DFT results

According to GW (G0W0 from PBEsol), ordered SnS1.5Se0.5 (space group Pm) has a calculated smallest direct gap of 1.675 eV.